Calculated properties

1. strontium titanium vanadium oxide Sr3TiV2O9 (No. 5): r2SCAN+U E_form -3.12 eV per atom
2. MgRh2Zn8 intermetallic (No. 12): r²SCAN E_form -0.25 eV per atom
3. C18H21N (No. 2): r2SCAN+rVV10 E_form -0.05 eV per atom
4. AsBi2I3Sr6 (No. 12): r2SCAN+rVV10 E_form -1.54 eV per atom
5. SnTe3 (Cmcm): r2SCAN+rVV10 E_form -0.08 eV per atom
6. Ac5Ru2O12 (C2/m): r²SCAN E_form -2.87 eV per atom
7. scandium bismuth phosphide Sc2BiP (No. 166): r²SCAN E_form -1.23 eV per atom
8. magnesium tantalum niobium oxide MgTaNbO6 (No. 18): r²SCAN E_form -3.07 eV per atom
9. potassium calcium indium chloride KCaInCl6 (No. 163): r2SCAN+rVV10 E_form -2.11 eV per atom
10. Pt5Ag3 (Amm2): r²SCAN E_form -0.04 eV per atom
11. K2TiP2 (Ibam): r2SCAN+rVV10 E_form -0.82 eV per atom
12. potassium neodymium niobium oxide KNd2NbO6 (No. 12): r²SCAN E_form -3.25 eV per atom
13. As4Bi6NaO20 (No. 2): r²SCAN E_form -1.42 eV per atom
14. La3ScIn2 intermetallic (No. 72): r²SCAN E_form -0.44 eV per atom
15. As2O8VYb (No. 12): r2SCAN+U E_form -2.18 eV per atom
16. KS4SiYb (No. 4): r²SCAN E_form -1.50 eV per atom
17. yttrium iron iridium silicide YFeIrSi2 (No. 119): r²SCAN E_form -0.87 eV per atom
18. neodymium disilicate (No. 14): r²SCAN E_form -3.45 eV per atom
19. strontium yttrium gold silicide SrYAuSi3 (No. 69): r²SCAN E_form -0.73 eV per atom
20. silver bismuth fluoride Ag3BiF7 (No. 8): r²SCAN E_form -1.70 eV per atom
21. Cs2RbF3 (Immm): r²SCAN E_form -2.85 eV per atom
22. Ca4MgPd3 intermetallic (No. 140): r²SCAN E_form -0.58 eV per atom
23. potassium mercury fluoride KHgF2 (No. 6): r²SCAN E_form -2.08 eV per atom
24. HfZr5Al3 intermetallic (No. 193): r²SCAN E_form -0.38 eV per atom
25. cesium calcium yttrium chloride CsCaYCl6 (No. 149): r2SCAN+rVV10 E_form -2.67 eV per atom
26. Rh4In3Al (P4/mmm): r²SCAN E_form -0.66 eV per atom
27. AsBiNSr4 (No. 63): r2SCAN+rVV10 E_form -1.07 eV per atom
28. Nb5Fe6Al intermetallic (No. 71): r²SCAN E_form -0.01 eV per atom
29. barium calcium scandium fluoride BaCaSc2F10 (No. 139): r²SCAN E_form -4.26 eV per atom
30. strontium copper silver arsenide Sr2Cu4AgAs3 (No. 115): r²SCAN E_form -0.53 eV per atom
31. Ba6IrAg2 intermetallic (No. 14): r²SCAN E_form -0.23 eV per atom
32. Ba7AgBi2O2 (I4/mmm): r2SCAN+rVV10 E_form -1.48 eV per atom